Simulation summary

crystal, symmetry, system, method, remark, result
GaAl7N8, Cm, "interstitial Si, an ordered alloy", DD-RSH-CAM, -, "d_min(Si–N), q = +4 1.72 Å; d_min(Si–N), q = +2 1.77 Å; d_min(Si–N), q = 0 1.78 Å; d_min(Si–N), q = -1 1.69 Å; d_min(Si–N), q = -2 1.78 Å"
wurtzite AlN, -, interstitial silicon (Siᵢ), DD-RSH-CAM, the guest may have taken a host atom's site, "d_min(Si–N), q = +4 1.68 Å"
hexagonal BN, -, interstitial silicon (Siᵢ), DD-RSH-CAM, -, "d_min(Si–N), q = +4 1.75 Å; d_min(Si–N), q = +2 1.96 Å; d_min(Si–B), q = +1 2.14 Å; d_min(Si–N), q = 0 1.96 Å; d_min(Si–N), q = -1 1.95 Å; d_min(Si–B), q = -2 1.96 Å"
Al₇BN₈, Cm, "substitutional silicon on the aluminum site (Si_Al), alloy with ordered site occupancy, 4b crystallographic site with 4 adjacent nitrogen atoms, 1.88 Å away on average", DD-RSH-CAM, this charge state isn't settled, "d_min(Si–N), q = +1 1.69 Å; magnitude of the Si displacement from its lattice site for defect charge +1 0.13 Å; d_min(Si–N), q = -1 1.74 Å; magnitude of the Si displacement from its lattice site for defect charge -1 0.04 Å"
wurtzite InN, -, substitutional silicon on the indium site (Si_In), DD-RSH-CAM, -, "d_min(Si–N), q = +1 1.80 Å; magnitude of the Si displacement from its lattice site for defect charge +1 0.01 Å"
ScAl₇N₈, Cm, "interstitial silicon (Siᵢ), ordered phase of the alloy", DFT-HSE06, the guest may have taken a host atom's site; this charge state isn't settled, "d_min(Si–N), q = +4 1.70 Å; d_min(Si–N), q = +3 1.71 Å"
YAl₃N₄, Cm, "substitutional silicon on the aluminum site (Si_Al), ordered alloy, Wyckoff position 2a, coordinated by 4 N at an average distance of 1.96 Å", DD-RSH-CAM, -, "d_min(Si–N), q = +1 1.78 Å; magnitude of the Si displacement from its lattice site for defect charge +1 0.14 Å; d_min(Si–N), q = -1 1.80 Å; magnitude of the Si displacement from its lattice site for defect charge -1 0.32 Å"
InAl7N8, Cm, "interstitial Si, an ordered alloy", DFT-r2SCAN, this charge state isn't settled, "d_min(Si–N), q = 0 1.66 Å"